Calculated properties

| compound | space group | method | result |
|---|---|---|---|
| cubic Ti<sub>6</sub>Sn<sub>2</sub>N | No. 225 | r²SCAN | V<sub>zz</sub>(Ti) -7.58 ×10²¹ V/m²; asymmetry parameter η of the Ti EFG tensor 0.00; absolute value of the nuclear quadrupole coupling constant of titanium 45.3 MHz; max. NQR freq. (Ti) 9.71 MHz; V<sub>zz</sub>(Sn) 0.02 ×10²¹ V/m²; V<sub>zz</sub>(N) -0.22 ×10²¹ V/m² |
| trigonal CoPtF<sub>6</sub> | No. 163 | r²SCAN+U shifted to the HSE06 gap | zero-frequency electronic refractive index 1.80; ε<sub>∞</sub> 3.23; real part of the complex refractive index at 589 nm 1.85; optical birefringence (λ → ∞) 0.030; birefringence at a wavelength of 589 nm 0.041; V<sub>d</sub> 19 |
| tetragonal ordered In<sub>0.5</sub>Ga<sub>2.5</sub>Sn<sub>2</sub> | No. 123 | r²SCAN | density of states at the Fermi energy including spin-orbit interaction 0.46 per eV per atom |
| CrAsO4 | Pnma | HSE06 | largest unsigned sphere-projected magnetic moment among chromium sites 2.43 Bohr magnetons |
| cubic Fr<sub>2</sub>NaAcCl<sub>6</sub> | No. 225 | r²SCAN+rVV10 | electron effective mass 0.37 m_0 |
| orthorhombic Sc<sub>4</sub>MgCu<sub>3</sub> | No. 47 | r²SCAN | plasma frequency 3.88 eV; rms band velocity at the Fermi level 3.71 ×10⁵ m/s; resistivity–mean free path product (ρλ) 13.2 ×10⁻¹⁶ Ω m²; ħω_p,min 3.55 eV; ω<sub>p</sub>,max 4.40 eV; ρλ product along the best axis 10.8 ×10⁻¹⁶ Ω m² |
| tetragonal Y<sub>3</sub>Sb<sub>2</sub>As | No. 139 | r²SCAN+rVV10 | mean net atomic charge of Y from Bader analysis 1.76 e; mean net atomic charge of Sb from Bader analysis -1.72 e; mean net atomic charge of As from Bader analysis -1.86 e |
| orthorhombic Zr<sub>3</sub>Bi<sub>2</sub>Te | No. 63 | r²SCAN | E<sub>f</sub> -0.7 eV atom⁻¹ |
| RhCs2Cl2F4 | I4/mmm | r²SCAN | nearest-neighbour Rh–F distance 1.91 angstrom; nearest-neighbour Rh–Cl distance 2.34 angstrom; nearest-neighbour Cs–F distance 3.31 angstrom |
| rhombohedral Ba<sub>4</sub>CdRe<sub>2</sub>O<sub>12</sub> | No. 160 | r²SCAN shifted to the HSE06 gap | ordinary index n<sub>o</sub> at 589 nm (E ⊥ c) 2.29; refractive index along the c axis at 589 nm 2.25 |
| trigonal TlGaHfBr<sub>6</sub> | No. 163 | r²SCAN+rVV10 | cell volume per atom 35 Å^3/atom |
| orthorhombic MgRu<sub>2</sub>Ge | No. 63 | HSE06 | computed bandgap 0.0 eV |